First-principles data

ordered In₂S₀.₅Se₀.₅ [C2/m], +2% (001) biaxial strain by PET-OMAD-S (machine-learned potential) -> V/N 25.8 A^3/atom
sodium lithium sulfide (NaLiS) [P4/nmm] by DFT (PBEsol) -> computed VBM–CBM gap 3.09 eV
Na₂GeN₂ [I4/mmm], +1.5% (100) biaxial strain by hybrid DFT (HSE06) -> computed minimum direct band gap 1.557 eV, strain energy 2.755 meV/atom, half-trace of the in-plane stress tensor (compression negative) 1.725 GPa
coloradoite (HgTe), -2.4% (001) biaxial strain by SOGGA -> lowest Γ-point phonon frequency excluding acoustic modes (imaginary reported as negative) 114.0 cm⁻¹